Relaxed structures from a DFT study of the P vacancy at the In core of the 30° Shockley partial in InP (F-43m)

They can include metastable forms and reference structures, such as a clean host or a free molecule. Learned potentials proposed many of the starting structures, and made any amorphous part.

The defect in the dipole's cell (In288P287, charge +1), relaxed in r2SCAN:
575
Lattice="22.3452 -20.4671 0.9988 21.172 20.4671 -0.9253 0 0 16.707" pbc="T T T"
P 13 9.802 -0.356
In 29.916 10.636 -0.394
In 12.995 7.224 -0.313
In 27.554 7.225 -0.275
P 27.519 9.778 -0.282
In 15.43 10.643 -0.255
P 17.9 6.391 -0.207
P 25.153 6.374 -0.198
In 20.32 7.229 -0.181
P 20.287 9.785 -0.203
In 22.701 10.629 -0.212
P 15.452 13.21 -0.233
P 22.699 13.186 -0.178
In 17.881 14.048 -0.175
In 25.107 14.032 -0.22
P 22.83 2.97 -0.085
In 17.978 3.838 -0.134
In 25.236 3.819 -0.111
P 17.945 16.609 -0.097
P 25.129 16.588 -0.138
In 20.374 17.471 -0.083
P 13.531 -0.476 0.145
P 20.582 -0.42 0.073
In 15.872 0.445 0.053
In 22.997 0.419 0.077
P 18.313 -3.817 0.216
In 20.724 -2.972 0.198
P 28.03 -0.374 0.161
P 25.608 -3.808 0.25
In 13.555 -3.031 0.289
In 28.026 -2.94 0.327
In 30.497 0.577 0.29
P 30.517 -7.221 0.451
In 11.18 -6.563 0.459
P 11.231 -4.048 0.479
P 8.742 -7.288 0.586
In 32.891 -6.222 0.626
P 32.834 -3.589 0.676
In 6.346 -3.008 0.718
In 35.334 -2.889 0.868
P 6.386 -0.444 0.855
In 4.05 0.468 0.966
P 42.91 -0.433 1.055
P 35.427 -0.321 1.123
In 40.512 0.433 1.103
P 4.403 3.003 1.224
In 6.857 3.834 1.299
In 35.962 3.944 1.424
P 6.919 6.391 1.427
P 35.984 6.483 1.499
P 9.974 -0.635 1.622
P 33.556 3.227 1.597
In 9.358 7.208 1.638
P 11.896 2.923 1.727
In 31.136 7.321 1.652
P 31.132 9.858 1.692
In 11.785 10.691 1.711
P 14.246 6.386 1.789
P 28.773 6.385 1.804
P 16.652 9.792 1.839
In 26.318 10.622 1.821
In 33.127 0.732 1.938
In 14.307 3.828 1.863
In 28.853 3.824 1.867
P 21.532 6.38 1.914
In 16.671 7.232 1.869
In 23.944 7.225 1.891
P 23.907 9.781 1.874
In 19.074 10.635 1.883
P 19.088 13.195 1.911
P 26.308 13.179 1.855
In 21.504 14.045 1.918
P 19.195 2.98 1.976
P 26.455 2.962 1.972
In 21.609 3.824 1.989
P 21.559 16.604 1.999
In 23.973 17.467 1.975
In 12.246 0.41 2.146
P 19.519 -17.477 2.235
In 21.931 -16.615 2.209
P 16.969 -0.418 2.202
P 24.248 -0.428 2.167
In 19.375 0.432 2.162
In 26.667 0.406 2.186
P 22.001 -14.057 2.309
In 24.418 -13.208 2.331
P 21.953 -3.822 2.292
In 17.114 -2.972 2.309
In 24.369 -2.98 2.326
In 17.217 -13.16 2.356
P 17.212 -10.612 2.4
P 24.441 -10.649 2.376
In 19.623 -9.773 2.364
In 26.861 -9.806 2.437
P 19.597 -7.22 2.359
P 26.85 -7.248 2.424
In 14.759 -6.392 2.434
In 22.011 -6.377 2.358
P 29.2 -3.856 2.446
P 14.717 -3.837 2.405
In 12.379 -9.802 2.533
In 29.271 -6.406 2.522
In 9.963 -3.102 2.462
P 31.723 -10.68 2.599
P 12.361 -7.255 2.586
P 34.143 -7.19 2.684
In 7.536 -6.441 2.688
In 36.58 -6.375 2.84
P 7.559 -3.889 2.755
In 31.503 -2.753 2.82
In 7.816 0.429 2.79
P 36.628 -3.809 2.903
In 39.076 -2.992 2.988
P 2.955 -0.439 3.07
P 39.258 -0.431 3.149
In 0.566 0.437 3.111
In 36.859 0.435 3.174
P 8.133 2.927 3.372
P 37.096 2.992 3.475
In 30.483 -0.008 3.555
In 34.768 7.277 3.609
In 32.319 4.007 3.697
P 10.583 6.308 3.747
P 32.335 6.527 3.731
P 30.099 2.73 3.825
In 10.593 3.723 3.753
P 13.001 9.789 3.808
In 29.922 10.663 3.8
In 12.999 7.213 3.859
In 27.568 7.219 3.901
P 27.53 9.778 3.899
In 15.426 10.641 3.915
P 15.447 13.207 3.929
P 15.534 2.975 3.989
In 17.961 3.822 4.048
In 25.232 3.821 4.038
P 17.89 6.38 3.97
P 25.159 6.378 3.976
In 20.311 7.226 3.996
P 20.285 9.786 3.974
In 22.701 10.634 3.966
P 22.711 13.195 3.998
In 17.874 14.047 3.998
In 25.123 14.049 3.958
P 25.184 16.612 4.038
P 22.83 2.971 4.085
P 17.933 16.607 4.073
In 20.357 17.465 4.093
P 20.615 -0.429 4.239
In 23.016 0.421 4.234
P 23.123 -17.473 4.295
In 18.322 -16.609 4.332
In 25.547 -16.611 4.319
P 27.946 -0.413 4.272
In 15.675 0.429 4.252
P 18.39 -14.05 4.43
P 25.624 -14.054 4.424
In 20.801 -13.197 4.404
In 18.384 -6.385 4.449
P 18.329 -3.831 4.391
P 25.577 -3.838 4.442
In 20.734 -2.981 4.372
P 13.232 -0.431 4.371
In 28.05 -13.209 4.508
P 20.817 -10.639 4.451
P 28.088 -10.646 4.537
In 16.002 -9.788 4.5
In 23.232 -9.791 4.462
P 15.98 -7.238 4.506
P 23.218 -7.234 4.455
In 25.639 -6.393 4.506
In 13.48 -2.981 4.472
In 27.984 -2.96 4.5
P 13.602 -10.649 4.585
P 30.53 -7.224 4.629
In 11.115 -6.353 4.65
In 30.514 -9.799 4.672
P 11.06 -3.762 4.675
P 8.733 -7.253 4.772
In 32.943 -6.323 4.769
P 32.982 -3.74 4.759
In 6.431 -3.003 4.887
In 35.438 -2.947 5.008
P 6.722 -0.441 4.982
In 33.293 0.623 4.967
In 4.272 0.425 5.114
P 42.848 -0.44 5.233
P 35.647 -0.397 5.256
In 40.459 0.436 5.265
P 4.437 2.979 5.392
In 6.878 3.812 5.457
In 35.913 3.889 5.571
P 6.928 6.374 5.59
P 33.523 3.083 5.723
P 35.966 6.436 5.679
In 9.36 7.197 5.806
In 31.125 7.286 5.843
P 11.845 2.888 5.935
In 28.874 3.674 5.917
P 28.786 6.276 5.938
P 31.125 9.828 5.875
In 11.796 10.652 5.888
P 14.23 6.362 5.97
In 16.658 7.221 6.045
P 16.643 9.785 6.013
P 23.903 9.775 6.05
In 26.313 10.614 5.993
P 26.298 13.17 6.037
P 19.2 2.979 6.15
P 26.44 2.954 6.125
In 14.279 3.796 6.052
P 21.53 6.378 6.089
In 23.942 7.218 6.062
In 19.066 10.633 6.058
P 19.083 13.195 6.085
In 21.501 14.046 6.091
In 23.973 17.477 6.134
In 21.612 3.822 6.161
P 21.559 16.607 6.168
P 16.985 -0.429 6.301
P 24.211 -0.445 6.342
In 19.385 0.429 6.299
In 26.616 0.41 6.29
P 19.507 -17.477 6.407
In 21.92 -16.61 6.387
P 22 -14.052 6.486
In 17.197 -13.187 6.528
In 24.416 -13.191 6.509
In 19.61 -9.788 6.544
P 19.584 -7.233 6.543
In 21.997 -6.39 6.537
P 14.715 -3.852 6.531
P 21.931 -3.835 6.479
In 17.109 -2.982 6.465
In 24.343 -2.996 6.503
P 17.2 -10.634 6.584
P 24.455 -10.631 6.552
In 26.879 -9.779 6.617
P 26.896 -7.212 6.6
In 14.759 -6.407 6.592
P 29.355 -3.746 6.605
In 12.113 0.404 6.568
In 12.37 -9.823 6.665
P 12.36 -7.275 6.675
In 29.322 -6.326 6.693
P 31.726 -10.696 6.771
P 34.16 -7.244 6.864
In 7.526 -6.454 6.885
In 9.927 -3.1 6.905
In 31.835 -2.913 6.886
In 36.59 -6.409 7.019
P 7.527 -3.906 6.98
P 36.655 -3.845 7.09
P 32.153 -0.362 7.082
In 39.092 -2.999 7.175
P 2.971 -0.426 7.164
In 0.568 0.435 7.237
In 7.677 0.443 7.216
P 39.277 -0.44 7.348
In 36.885 0.435 7.359
P 8.088 2.962 7.574
P 37.084 2.984 7.637
P 9.933 -0.627 7.733
In 32.347 3.898 7.846
In 34.755 7.287 7.775
P 10.573 6.318 7.928
P 32.353 6.443 7.897
In 10.56 3.74 7.951
In 12.997 7.207 8.041
In 27.573 7.167 8.031
P 13.004 9.779 7.998
In 29.909 10.626 7.98
P 29.998 2.954 8.104
P 17.895 6.393 8.147
P 25.155 6.361 8.146
P 27.523 9.734 8.056
In 15.429 10.633 8.098
In 22.694 10.628 8.14
P 15.455 13.2 8.118
In 25.099 14.033 8.133
P 15.562 2.98 8.165
In 17.977 3.839 8.221
In 25.234 3.806 8.214
In 20.315 7.229 8.172
P 20.279 9.787 8.151
P 22.691 13.186 8.176
In 17.88 14.047 8.18
P 25.121 16.59 8.217
P 22.828 2.963 8.259
P 17.947 16.61 8.263
In 20.375 17.472 8.274
P 27.767 -0.471 8.427
P 20.571 -0.427 8.423
In 15.873 0.446 8.41
In 22.985 0.412 8.415
In 30.121 0.409 8.428
P 23.124 -17.477 8.463
In 18.315 -16.619 8.505
In 25.551 -16.618 8.478
P 13.532 -0.477 8.5
P 18.384 -14.062 8.604
P 25.624 -14.061 8.59
In 20.794 -13.204 8.581
P 20.815 -10.647 8.626
In 23.23 -9.798 8.638
P 23.218 -7.241 8.628
In 18.366 -6.384 8.628
P 18.302 -3.827 8.571
P 25.59 -3.846 8.599
In 13.552 -3.033 8.644
In 20.71 -2.981 8.552
In 28.017 -3.017 8.649
In 28.053 -13.228 8.673
P 28.084 -10.663 8.711
In 15.984 -9.79 8.676
P 15.957 -7.234 8.686
In 25.637 -6.401 8.67
P 13.572 -10.628 8.76
In 30.509 -9.818 8.839
P 30.525 -7.245 8.8
In 11.175 -6.569 8.816
P 11.228 -4.052 8.835
P 8.738 -7.297 8.95
In 32.958 -6.42 8.961
P 33.024 -3.861 8.969
In 6.34 -3.008 9.072
In 35.46 -3.026 9.201
P 6.38 -0.444 9.21
In 33.4 0.444 9.3
In 4.042 0.465 9.322
P 42.9 -0.432 9.412
P 35.73 -0.471 9.461
In 40.495 0.427 9.453
P 4.398 2.999 9.579
In 6.854 3.828 9.652
In 35.908 3.869 9.731
P 6.915 6.384 9.781
P 35.955 6.417 9.838
P 33.536 2.961 9.879
P 9.973 -0.636 9.977
In 9.354 7.196 9.992
In 31.158 7.26 10.008
P 31.138 9.808 10.049
P 11.896 2.922 10.082
P 28.767 6.386 10.148
In 11.796 10.633 10.084
In 14.307 3.829 10.221
In 28.802 3.835 10.181
P 14.242 6.388 10.153
In 16.668 7.233 10.227
In 23.946 7.216 10.237
P 16.646 9.795 10.201
P 23.905 9.773 10.221
In 19.069 10.636 10.24
In 26.317 10.609 10.151
P 26.305 13.169 10.198
P 19.199 2.978 10.329
P 26.425 2.959 10.323
In 21.614 3.818 10.341
P 21.533 6.375 10.264
P 19.08 13.197 10.273
In 21.498 14.046 10.275
In 23.967 17.467 10.332
P 21.551 16.606 10.361
P 24.202 -0.445 10.523
In 12.246 0.41 10.501
In 19.385 0.429 10.523
In 26.598 0.412 10.521
P 19.505 -17.482 10.583
In 21.921 -16.62 10.561
P 21.941 -3.835 10.642
P 16.976 -0.42 10.559
P 31.386 -0.437 10.601
P 21.995 -14.063 10.661
In 17.19 -13.199 10.7
In 24.414 -13.212 10.684
P 24.44 -10.653 10.729
P 17.196 -10.645 10.75
In 19.606 -9.793 10.715
P 19.585 -7.237 10.71
In 21.998 -6.39 10.707
In 17.11 -2.975 10.664
In 24.359 -2.997 10.669
In 26.861 -9.811 10.791
P 26.857 -7.251 10.773
In 14.755 -6.401 10.787
P 14.715 -3.844 10.759
P 29.245 -3.85 10.784
In 9.961 -3.102 10.816
In 12.374 -9.819 10.883
P 12.359 -7.27 10.939
In 29.281 -6.409 10.869
In 31.658 -2.965 10.919
P 31.721 -10.696 10.952
In 7.53 -6.439 11.041
P 34.169 -7.266 11.072
P 7.556 -3.887 11.109
In 7.814 0.429 11.143
In 36.596 -6.425 11.213
P 36.659 -3.859 11.303
In 39.091 -3.001 11.361
P 2.945 -0.438 11.428
P 39.269 -0.437 11.532
In 0.551 0.435 11.471
In 36.895 0.482 11.563
P 8.133 2.927 11.726
P 37.078 3.021 11.824
In 34.772 7.256 11.948
In 32.358 3.848 11.994
In 10.593 3.723 12.108
P 10.582 6.308 12.104
P 32.373 6.401 12.067
In 29.927 10.66 12.139
In 12.998 7.214 12.23
In 27.551 7.246 12.235
P 12.998 9.791 12.202
P 27.526 9.798 12.24
P 15.537 2.975 12.345
P 29.995 2.992 12.292
P 17.893 6.379 12.324
P 25.157 6.375 12.329
In 20.314 7.223 12.348
P 20.287 9.783 12.326
In 15.426 10.637 12.287
In 22.703 10.631 12.315
P 15.443 13.204 12.322
P 22.712 13.192 12.349
In 25.124 14.043 12.304
P 22.83 2.967 12.444
In 17.966 3.821 12.402
In 25.229 3.819 12.412
In 17.87 14.045 12.366
P 25.185 16.608 12.389
P 17.924 16.608 12.457
In 20.351 17.465 12.461
P 23.116 -17.476 12.648
P 27.8 -0.451 12.645
P 20.63 -0.429 12.605
In 15.678 0.429 12.606
In 23.036 0.42 12.622
In 30.16 0.464 12.628
In 18.323 -16.608 12.682
In 25.541 -16.615 12.672
P 18.332 -3.834 12.744
In 20.737 -2.983 12.726
P 13.234 -0.43 12.725
P 18.383 -14.052 12.781
P 25.62 -14.058 12.778
In 20.796 -13.199 12.755
P 20.812 -10.641 12.802
In 16 -9.8 12.85
In 23.228 -9.794 12.813
P 23.212 -7.236 12.804
In 18.383 -6.389 12.802
In 25.631 -6.398 12.848
P 25.579 -3.84 12.782
In 13.481 -2.982 12.824
In 28.001 -3.002 12.843
In 28.046 -13.214 12.861
P 13.6 -10.669 12.933
P 28.083 -10.652 12.892
P 15.979 -7.247 12.857
In 30.51 -9.809 13.02
P 30.52 -7.236 12.982
In 11.116 -6.354 12.999
P 11.061 -3.763 13.026
P 8.735 -7.256 13.119
In 32.937 -6.347 13.114
P 32.95 -3.76 13.064
In 6.429 -3 13.24
P 6.721 -0.439 13.335
In 35.407 -3.008 13.374
In 4.273 0.427 13.466
P 42.838 -0.439 13.603
P 35.709 -0.441 13.654
In 40.447 0.437 13.651
P 4.437 2.982 13.744
In 6.88 3.816 13.81
P 6.93 6.379 13.944
In 35.968 3.928 13.953
P 35.976 6.465 14.038
P 33.55 3.156 14.148
In 33.545 0.664 14.159
In 9.362 7.206 14.161
In 31.155 7.283 14.154
P 31.139 9.828 14.205
P 11.846 2.89 14.289
P 14.234 6.362 14.333
P 28.762 6.423 14.319
In 26.312 10.621 14.343
In 11.778 10.706 14.265
In 14.28 3.796 14.408
In 28.803 3.879 14.37
P 21.533 6.378 14.442
In 16.662 7.219 14.402
In 23.944 7.221 14.419
P 16.65 9.782 14.376
P 23.905 9.777 14.401
In 19.072 10.629 14.413
P 19.09 13.191 14.443
P 26.3 13.175 14.387
In 21.507 14.043 14.445
P 19.204 2.979 14.504
P 26.439 2.967 14.508
In 21.616 3.823 14.522
P 21.566 16.604 14.524
In 23.979 17.474 14.487
In 21.917 -16.612 14.741
P 16.99 -0.428 14.654
P 24.266 -0.421 14.735
In 19.39 0.429 14.657
P 19.5 -17.475 14.763
P 21.994 -14.054 14.839
P 21.949 -3.822 14.83
In 17.114 -2.981 14.818
P 31.392 -0.402 14.763
In 26.692 0.425 14.777
In 17.213 -13.173 14.886
In 24.411 -13.197 14.863
P 17.206 -10.622 14.938
P 24.443 -10.639 14.905
In 19.617 -9.779 14.897
P 19.592 -7.223 14.896
In 14.765 -6.403 14.942
In 22.006 -6.379 14.891
P 14.72 -3.848 14.883
In 24.363 -2.977 14.858
In 12.113 0.405 14.92
In 12.379 -9.815 15.011
In 26.865 -9.797 14.971
P 12.365 -7.268 15.024
P 26.861 -7.234 14.951
In 29.28 -6.381 15.049
P 29.253 -3.816 14.967
P 31.724 -10.683 15.127
In 31.675 -2.952 15.121
In 7.529 -6.45 15.23
P 34.118 -7.168 15.265
P 7.529 -3.903 15.329
In 9.929 -3.098 15.256
In 36.566 -6.381 15.399
P 36.59 -3.81 15.504
In 39.05 -2.999 15.547
P 2.978 -0.427 15.517
In 0.579 0.437 15.592
In 7.679 0.447 15.569
P 39.239 -0.436 15.738
In 36.86 0.47 15.838
P 8.09 2.966 15.927
P 37.1 3.018 16.025
P 9.934 -0.625 16.085
In 34.781 7.329 16.14
P 32.364 6.542 16.249
In 10.562 3.746 16.304
In 32.326 4.02 16.264
P 10.574 6.326 16.281
P 30.01 3.045 16.44
P 15.564 2.978 16.517
P 23.129 -17.474 16.815
In 25.555 -16.613 16.831
In 18.337 -16.602 16.87
P 25.627 -14.056 16.943
In 20.804 -13.192 16.936
P 18.394 -14.045 16.964
In 28.058 -13.22 17.027
P 20.823 -10.634 16.981
In 15.998 -9.768 17.031
In 23.238 -9.783 16.993
P 15.967 -7.216 17.039
P 23.23 -7.223 16.983
In 18.378 -6.372 16.982
In 25.649 -6.371 17.029
P 28.089 -10.653 17.066
P 13.585 -10.592 17.114
In 30.515 -9.799 17.197
